First-principles data

FeGa6Ge2 (P-62m), transition: Néel by r²SCAN -> magnetic energy difference E_disordered − E_ordered 52 meV per spin, retention of local moment size upon spin disordering 100 %, pressure of the spin-disordered paramagnetic state relative to the magnetically ordered state 0.1 GPa
ScMn2B2 (I4/mmm), transition: Néel by r²SCAN -> magnetic energy difference E_disordered − E_ordered 204 meV per spin, retention of local moment size upon spin disordering 89 %, pressure of the spin-disordered paramagnetic state relative to the magnetically ordered state -1.4 GPa